Simulation summary

With r2SCAN+SOC, we obtain for a neutral Au(Zn) center in Au2Zn2In in #139 (25-atom supercell, elemental reference states) (remark: doubtful: it includes the strain energy of another functional's geometry) a defect formation energy of 0.23 eV. Calculations on CaIn2O4 in Cmcm with HSE06 hybrid DFT yield a density of 6.276 g/cm³, a mean distance to the nearest neighbour of 2.164 Å, a lattice constant a of 3.199 Å, a lattice constant b of 10.56 Å, a lattice constant c of 10.46 Å and a mean distance from In to its 6 nearest neighbours of 2.199 Å. With BEEF-vdW, we obtain for a (010) film of IrCo (~8 Å thick ({0001} of the parent hexagonal lattice), outermost Co replaced by Pt) a work function of 5.67 eV. Calculations on an I(Te) center in chalcopyrite silver indium telluride (1 of 16 replaced) with TASK yield a calculated widest gap near the Fermi level of 0.869 eV and a calculated gap between filled and empty levels of 0.000 eV. In experiments on undoped AgInTe2 (chalcopyrite, I-42d), the band gap is 0.96 eV. With r2SCAN meta-GGA, we obtain for CaAgCu4 in #119 a volume of 15.0 Å³/atom. With HSE06 hybrid DFT, we obtain for InAl4Sb5 in Imm2 a hole mass (harmonic mean over directions) of 0.209 m_e and a median energy of the optical transitions of 4.134 eV. Calculations on a Rb(Sr) center in orthorhombic SrCuO2 (12.5% Rb-doped) with HSE06 hybrid DFT yield a density of states within about 0.4 eV of the Fermi level of 0.115 states/eV per atom. With HSE06 hybrid DFT, we obtain for a (11-20) film of Sc4Pt2CuZn (~9 Å slab cut parallel to the {110} planes of the cubic parent structure) a work function of 3.70 eV. Calculations on La3AgAu in Cmcm with r2SCAN meta-GGA yield a volume of 29.1 Å³/atom. With r2SCAN+rVV10, we obtain for a (101)-oriented CaGe3 surface in #139 (12.6 Å thick film) a work function of 4.22 eV. With MACE-MPA-0 (machine-learned potential), we obtain for PbSnS2 in #12 an energy of formation of -0.47 eV/atom. Calculations on a neutral V(Ag) center in Mg4Pt2Ag in #166 (28-site supercell) with vdW-DF2 yield a density of states within about 0.4 eV of the Fermi level of 0.322 states/eV per atom. Calculations on Mn substituting for Ru in TiRu4Al3 in I4/mmm (1 in 16) with r2SCAN meta-GGA yield a density of states within about 0.4 eV of the Fermi level of 0.590 states/eV per atom, a spin polarisation near the Fermi level of -4.25 %, a net spin moment of the cell of 4.015 μB and a largest spin moment on one atom of 3.615 μB. Calculations on KInSe in #63 with TASK (remark: doubtful) yield a mean electron mass of 0.12 m_e. With HISS, we obtain for a neutral V(F) center (site 3 of 6) in NaCuZr2F11 in #2 (30-site supercell) a calculated widest gap near the Fermi level of 2.873 eV, a calculated gap between filled and empty levels of 0.265 eV, a net spin moment of the cell of 1 μB and a largest spin moment on one atom of 0.883 μB. Calculations on a neutral Cu vacancy (4-fold site) in Ca3Cu3Zn8 in C2/m (28-atom cell) with v2-sregTM yield a density of states within about 0.4 eV of the Fermi level of 0.411 states/eV per atom.